Simulation summary

formula & space group & functional & formation enthalpy [eV per atom] \\
\hline
GeSiW & Cmmm, no. 65 & LDA & -0.21 \\